{"compound": "alpha-Al2O3", "space_group": "R-3c", "system": "Si on Al's site next to a vacancy of O, charge -2, spin 1/2, about C1 symmetry, nucleus: O with 4 Al at 1.87 to 1.94 Å, 3.36 Å from the atom with the most spin", "method": "DFT-HSE06", "isotropic ¹⁷O HFCC [MHz]": -17.2, "uniaxial hyperfine constant b of the oxygen-17 nucleus (A∥ = a + 2b) [MHz]": -2.12, "atomic spin population (Voronoi partitioning) [electrons]": 0.019, "s contribution to the site's PAW-sphere spin magnetisation [electrons]": 0.002, "site-projected net spin of p character (PAW sphere) [electrons]": 0.009}
{"compound": "a-InGaZnO₄ (low density, 5.53 g/cc)", "system": "O vacancy (charge +1; the missing O was bonded to 2 Ga and 3 Zn; nearest metals Ga at 1.6 Å, Zn at 2.3 Å, Zn at 2.4 Å, Ga at 2.4 Å and Zn at 2.4 Å)", "method": "HSE06 on r2SCAN geometries", "remark": "not checked against measurements; a learned potential made the glass; this form is never the stable one in HSE06", "overall ESR hyperfine broadening from In, Ga and H nuclei (standard deviation σ) [mT]": 69.5, "rms width of the whole ESR spectrum from In, Ga and H hyperfine coupling with the dominant nucleus omitted [mT]": 15.1, "spin delocalization (participation ratio, fraction of the ~170-atom cell)": 0.041}
{"compound": "vacancy-compensated Fe-doped Pca2₁ HfO₂, Fe on 12.5% of cation sites and vacancies on 3.12% of O sites", "system": "0 GPa, Hf₂₈Fe₄O₆₂ quasirandom supercell, single configuration, single domain, 1-axis on the long axis, 3-axis on the polarization vector as defined from cubic fluorite", "method": "r2SCAN+rVV10", "remark": "not checked against measurements", "elastic stiffness constant C11 [GPa]": 320, "elastic stiffness constant C22 [GPa]": 369, "elastic stiffness constant C33 [GPa]": 371, "elastic stiffness constant C23 [GPa]": 122, "elastic stiffness constant C13 [GPa]": 88, "elastic stiffness constant C12 [GPa]": 120}
{"compound": "breakup of free Mo(CO)₂(NO)⁺ into the CO⁺ fragment ion and its neutral partner Mo(CO)(NO)", "method": "ωB97M-V//ωB97X-D3(BJ)", "remark": "not checked against measurements; a ground state's spin is unsure", "ΔE_diss(0 K) [eV]": 9.15}
{"compound": "pristine Mo(110)", "system": "reaction [C2H5O]* + Mo(NtBu)2(NMe2)2 → NMe2* + [C2H5O]Mo(NtBu)2(NMe2) (Mo(NtBu)2(NMe2)2 = bis(tert-butylimido)bis(dimethylamido)molybdenum) at a full inhibitor layer of ethanol (bound by EtOH → C2H5O* + ½ H2; 5.9 per nm²), 1.54 nm² surface unit cell", "method": "r2SCAN+rVV10", "remark": "not checked against measurements", "ΔE, separated reactants → adsorbed products [eV]": 0.31}
{"compound": "clean c(4×4)α-reconstructed GaAs(001) surface", "system": "neutral Si atom on Ga's site, surface cell area 1.28 nm²", "method": "HSE06-D3(BJ)//r2SCAN+rVV10", "remark": "r2SCAN+rVV10 missed its lab check; the reference has a trapped carrier, so it depends on that one's depth", "energy change on moving the atom from the ninth layer to the top layer [eV]": -0.51, "segregation energy from the ninth atomic layer to the third atomic layer (negative if favourable) [eV]": -0.79, "segregation energy from the ninth atomic layer to the fifth atomic layer (negative if favourable) [eV]": -0.36, "segregation energy from the ninth atomic layer to the seventh atomic layer (negative if favourable) [eV]": -0.20}
{"compound": "the reactant complex of the gas-phase oxidative addition RhCl(CO) + SiH2Cl2 → RhH(SiHCl2)Cl(CO)", "system": "triplet", "method": "PW6B95-D3(BJ)//ωB97X-D3(BJ)", "remark": "not checked against measurements", "enthalpy at 298 K with respect to the infinitely separated reactants [kJ mol⁻¹]": -42.8}
{"compound": "bare NiAl(110) surface", "system": "surface Al atom (bonded to 6 Ni and 3 Al, and to Cl of the adsorbate; 0.1 Å above the adsorbate-free surface's top heavy atom; one of 4 alike) beside intact adsorbed ZrCl4, θ = 1.08 nm⁻²", "method": "PBEsol ΔSCF on r2SCAN+rVV10 geometries", "remark": "its lab check passed, but had no case like this; its calibration, in a metal, may not carry over", "Al 2p3/2 BE (vs. EF, one-point calibration to experiment) [eV]": 72.82}
{"compound": "SiOCH model surface of methylated a-SiO₂ (2.8 Si-CH₃/nm², 1.4 OH/nm²)", "system": "reaction O-H* + CoCp2 → O-Co(C5H5)* + CpH (CoCp2 = bis(cyclopentadienyl)cobalt) at a full inhibitor layer of (dimethylamino)trimethylsilane (bound by SiMe3(NMe2) + H* → SiC3H9* + C2H7N; 0.7 per nm²), 1.45 nm² surface unit cell", "method": "HSE06-D3(BJ)//r2SCAN+rVV10", "remark": "not checked against measurements; one patch of a glass that a learned potential made; the slab may have a lower form", "transition-state energy relative to the separated reactants [eV]": 1.05, "ETS − EIS, with the adsorbed state as initial state (IS) [eV]": 1.72, "ΔETS, inhibited minus uninhibited surface, each at its best site [eV]": 0.69, "ΔE, separated reactants → adsorbed products [eV]": 0.32}
{"compound": "gaseous Co(C6H10)(C5H5) (C6H10 has SMILES C=C(C)C(=C)C)", "system": "from the crystal with space group P21/c, 4 formula units per primitive cell", "method": "rev-vdW-DF2", "dipole moment [D]": 0.99, "average Co–C bond length [angstrom]": 2.026}
{"compound": "cubic diindium trioxide", "system": "Cr_{In}, C2-symmetric In site, charge +1, 2 unpaired electrons, no free-carrier scattering, 1e20 defects/cm³", "method": "r2SCAN + T-matrix and Boltzmann transport", "remark": "this method missed its lab check on dopants that give free carriers; the defect's scattering is probably a little low; leaves out scattering by the defect's spin or reorientation", "kL (T = 300 K, boundary scattering length 20 nm) [W/(m K)]": 3.56, "kL (T = 300 K, boundary scattering length 100 nm) [W/(m K)]": 5.93, "kL (T = 300 K, boundary scattering length 1000 nm) [W/(m K)]": 10.0}
{"compound": "titanium disilicide(001) slab", "space_group": "Fddd, no. 70", "system": "axes: 4.8 × 8.3 × 8.5 Å", "method": "rev-vdW-DF2", "remark": "not checked against measurements", "vacuum work function [eV]": 3.96, "lab value": "TiSi2 (Fddd): work function = 3.95 eV"}
{"compound": "O vacancy near the interface of HfO₂/SiO₂ on Si(110)", "system": "2.5 Å into the amorphous SiO2 from interface 1, the upper (110) face of Si against SiO2, at a site bonded to 2 Si, Fermi level at the VBM of Si, against O2 molecules", "method": "DFT-HSE06", "remark": "one site in one model; not converged with the cell's size; not checked against measurements", "formation energy of the +2 charge state [eV]": 4.95, "formation energy of the +1 charge state [eV]": 6.28}
{"compound": "gas-phase reaction RuO → Ru + O", "method": "a collision-limit estimate on r2SCAN-D4//PBE0-D3(BJ)", "remark": "not checked against measurements; spin-orbit coupling is treated only roughly", "log10 of an upper bound on the high-pressure rate constant in s⁻¹ at 200 °C": -39.9, "log10 of an upper bound on the high-pressure rate constant in s⁻¹ at 300 °C": -30.2, "log10 of an upper bound on the high-pressure rate constant in s⁻¹ at 400 °C": -23.3}
{"compound": "a-GaZnO (Ga:Zn = 2:1)", "system": "O atom (neighbours Ga at 1.86 Å (which has 3 O), Ga at 1.88 Å (4 O), Ga at 1.89 Å (4 O); 5.42 Å from the defect) at an O vacancy holding one H (charge 0; as H on metal; the missing O was bonded to 2 Ga and 1 Zn; nearest metals Ga at 1.9 Å, Ga at 2.0 Å, Zn at 2.1 Å, Ga at 2.6 Å and Zn at 3.1 Å)", "method": "LAK on r2SCAN geometries", "remark": "a learned potential made the glass; this form is never the stable one in HSE06", "atomic s spin population ρs in the PAW sphere [electrons]": 0.007, "spin-up minus spin-down p occupancy of the atom's PAW sphere [electrons]": 0.045}
{"compound": "Si(100)-(2×1), with one H on each dimer atom", "system": "etch step H(g) → H (on the site's own Si), with the surface's Ge-Si parted (the first reaction of H• near the Si-Si dimer bond of (*Ge)(*Si)(*SiH)SiH; Ge in place of one of the site's Si neighbours), 1.18 nm² cell", "method": "RPBE//r2SCAN+rVV10", "remark": "not checked against measurements", "energy change from the separated reactants to the product [eV]": -1.03}
{"compound": "the reaction Co(CO)4(g) + 2 SiHCl3(g) + 2 H2(g) → CoSi2(s) + 4 CO(g) + 6 HCl(g)", "method": "r2SCAN+rVV10//rev-vdW-DF2", "remark": "this method missed its lab check, putting depositions too far uphill", "reaction energy without zero-point or thermal corrections [eV]": 5.90, "ΔrG at 200 °C, pi = 1 bar for every gas [eV]": 2.52, "ΔrG at 300 °C, pi = 1 bar for every gas [eV]": 1.86, "ΔrG at 400 °C, pi = 1 bar for every gas [eV]": 1.20}
{"compound": "oxidative addition reaction CuCl + H₂ → CuH₂Cl in the gas phase", "method": "transition-state theory with Eckart tunneling on PBE0-D3(BJ)//ωB97X-D3(BJ)", "remark": "the same calculation in ωB97M-V missed its lab check on rates; needs a change of spin, so may be far slower; may be far slower at low pressure; a path in another spin may be far faster", "common logarithm of the limiting high-pressure second-order rate constant in cm³/(molecule·s) at 100 °C via the triplet pathway": -51.4, "common logarithm of the limiting high-pressure second-order rate constant in cm³/(molecule·s) at 200 °C via the triplet pathway": -42.7, "common logarithm of the limiting high-pressure second-order rate constant in cm³/(molecule·s) at 300 °C via the triplet pathway": -37.0, "common logarithm of the limiting high-pressure second-order rate constant in cm³/(molecule·s) at 400 °C via the triplet pathway": -32.9}
{"compound": "gallium monoarsenide", "space_group": "F-43m, no. 216", "system": "C_Ga at the Ga core of the 30° Shockley partial dislocation, Burgers vector 1/6⟨112⟩, line along ⟨110⟩, glide plane (111), core structure: glide set, with its core atoms paired along the line, one defect per 16.0 Å of line", "method": "DFT-r2SCAN", "remark": "not checked against measurements; includes the potential of a charged line, which depends on the cell", "core-site defect level (+1/0) above bulk Ev [eV]": 0.73}
{"compound": "the aqueous cleavage of the Si-Si bond of Si(OH)-Si across the dimer of a nine-atom cage cut from Si(100) and capped with H (a cluster model of silicon) by water", "system": "3 further explicit waters, in pure water, direct path with no adduct", "method": "PBE0-D3(BJ)/SMD//B3LYP-D4", "remark": "this method missed its lab check; the change with temperature is unreliable; a lower path may exist", "log10 of the per-bond transition state theory rate in s⁻¹ at 80 °C in pure H2O": 0.8, "log10 of the per-bond transition state theory rate in s⁻¹ at 160 °C in pure H2O": 1.4}
{"compound": "FSG (SiOF) with 7 at.% F (modeled as Si₃₆F₈O₆₈)", "system": "reaction Si-O + HCl → Si-Cl + H-O of one molecule with one Si-O bond, one site chosen for a low-lying TS, d(Si–O) = 1.63 Å, ∠Si–O–Si = 132°, 4 O on the attacked Si, 2 Si on the leaving O", "method": "PBE0-D3(BJ) on r2SCAN+rVV10 geometries", "remark": "barely checked against measurements; the glass is a bond-switching model; probably about 0.2 eV too low, to judge by coupled cluster on molecules; the highest of 2 saddles", "transition-state energy relative to the gas-phase molecule and pristine glass [eV]": 0.88, "activation energy Ea from the lowest-energy pre-reaction state at the bond [eV]": 1.33}
{"compound": "gaseous MoCl2I⁻", "system": "quintet, anion of: dichloroiodomolybdenum", "method": "ωB97X-D3(BJ)", "centre-to-ligand Mo–Cl distance [angstrom]": 2.392, "Mo–I separation [angstrom]": 2.660, "Cl-Mo-Cl bond angle [degrees]": 147, "minimum Cl-Mo-I angle [degrees]": 106, "widest angle at molybdenum between Mo–Cl and Mo–I bonds [degrees]": 107}
{"compound": "amorphous In-Ga-Zn oxide (In:Ga:Zn = 1:3:2)", "system": "Ga atom (bonded to 4 O; 3.67 Å from the defect) at an O vacancy (charge 0; the missing O was bonded to 2 Ga and 1 Zn; nearest metals Ga at 1.6 Å, Ga at 1.7 Å, Zn at 1.8 Å, Ga at 3.7 Å and Zn at 3.9 Å)", "method": "DFT-r2SCAN", "remark": "not checked against measurements; a learned potential made the glass; with the core hole its sign may differ", "initial-state chemical shift of the Ga 1s binding energy from its mean in the defect-free film [eV]": -0.19, "ΔEB(Ga 1s, initial state) with respect to the same site in the defect-free cell [eV]": -0.04}
{"compound": "breakup of surface-bound RhCl(PF₃) into adsorbed RhCl and PF₃ fragments on the (111) face of rhodium already carrying 4.0 CO per square nanometer", "system": "1.01 nm² surface supercell", "method": "r2SCAN+rVV10//rev-vdW-DF2", "remark": "the same calculation in rev-vdW-DF2 missed its lab check on clean surfaces' barriers; the slab's lower magnetic state isn't used", "activation barrier relative to the adsorbed reactant [eV]": 0.52, "ETS − E(separately adsorbed products) [eV]": 0.59, "transition-state energy relative to that on the clean surface, both referenced to the gas phase [eV]": 0.18}
{"compound": "wurtzite AlN with Zn on 8.33% of the cation sites and Zr on 8.33% of the cation sites", "system": "(0001) film at +1% biaxial strain, one quasi-random Al40Zn4Zr4N48 cell, single domain", "method": "DFT (LDA)", "remark": "the same calculation in r2SCAN+rVV10 missed its lab check", "clamped-film piezoelectric coefficient d33,f along the film normal [pm/V]": 7.76}
{"compound": "a free-standing (0001) film of 5 cation layers cut from wurtzite (P63mc) GaN", "system": "bare", "method": "r2SCAN on r2SCAN+rVV10 geometries", "remark": "not checked against measurements; unsure, as the film's gap is nearly or fully closed in r2SCAN+rVV10; it may have no barrier to the lower form; only metastable", "E_vac(P+ face) − E_vac(P− face) [eV]": -2.51}
{"compound": "(-111) face of bare monoclinic HfO₂", "system": "ordered monolayer of the carboxylic acid C9H18O2 (R-COOH → RCOO* + H*, R = octyl, H* on a surface anion), molecular coverage 4.58 nm⁻², 2 per periodic cell", "method": "BEEF-vdW on rev-vdW-DF2 geometries", "remark": "this kind of calculation missed its lab check; such changes were mostly too negative", "work function shift relative to the uncoated surface, from the vacuum potential step in the absence of band bending [eV]": -1.43}
{"compound": "a-InGaZnO (In:Ga:Zn = 1:1:2)", "system": "O atom (bonded to 1 In, 1 Ga and 1 Zn; 2.96 Å from the defect) at an O vacancy (charge +2; the missing O was bonded to 1 In and 2 Ga; nearest metals In at 2.2 Å, Ga at 3.0 Å, Ga at 3.0 Å, Zn at 3.1 Å and Ga at 3.4 Å)", "method": "DFT-r2SCAN", "remark": "not checked against measurements; a learned potential made the glass; without the cell's charged background, about 0.2 eV higher per unit of positive charge; with the core hole its sign may differ", "initial-state chemical shift of the O 1s binding energy from its mean in the defect-free film [eV]": 0.11, "ΔEB(O 1s, initial state) with respect to the same site in the defect-free cell [eV]": 0.13}
{"compound": "a parallel bilayer of MoS2 in AbA BcB stacking", "system": "at +1% biaxial strain, sites lettered from the bottom, anions in capitals", "method": "rev-vdW-DF2 with spin-orbit coupling", "remark": "not checked against measurements", "energy of the valence band top at the Gamma point measured from the vacuum level above [eV]": -5.669, "layer-projected weight of the valence band maximum (VBM) on layer 1 from the bottom [%]": 46, "layer-projected weight of the valence band maximum (VBM) on layer 2 from the bottom [%]": 54, "E_CBM at K w.r.t. the vacuum above the top surface [eV]": -4.640, "contribution of layer 1 from the bottom to the conduction band minimum [%]": 100, "contribution of layer 2 from the bottom to the conduction band minimum [%]": 0.00}
{"compound": "free-standing α-Ga₂O₃(0001) slab (corundum, R-3c) with 6 cation layers", "system": "indexing cell 5.0 Å × 5.0 Å × 13.4 Å, H₂O uptake of 1 per 22 Å² per side", "method": "PBEsol on r2SCAN+rVV10 geometries", "remark": "not checked against measurements; sensitive to the arrangement of H", "magnitude of the vacuum potential step across the slab [eV]": 0.01}
{"compound": "Si segregated at the Σ5 (310)[001] symmetric tilt grain boundary in fcc Al", "system": "area per solute atom of 1.01 nm²", "method": "DFT-r2SCAN", "remark": "this method missed its lab check", "segregation energy at the most stable site, relative to a substitutional site in bulk Al (negative = favorable segregation) [eV]": -0.29}
{"compound": "gas-phase dissociation GeCl(OEt) → GeCl + OEt", "method": "r2SCAN-D4//ωB97X-D3(BJ)", "remark": "not checked against measurements; a structure keeps a stray imaginary mode", "bond dissociation energy at 0 K [eV]": 3.75}